Computed values

rev-vdW-DF2 predicts that Ti2SeTe3 [No. 11] has a ΔHf of -0.81 eV per atom.